| Compound | Symmetry | System | measured | Functional | Remark | Surface formation energy [J/m2] |
|---|---|---|---|---|---|---|
| rutile TiO2 | P42/mnm | (100) surface, 11.6 Å film | TiO2 (rutile, P42/mnm): mean surface energy 2.2 J/m² (calorimetry) | PBE | - | 0.63 |
| alpha-Bi2O3 (010) | - | 16.2 Å film | - | rSCAN | doubtful: it includes the strain energy of another functional's geometry | 0.34 |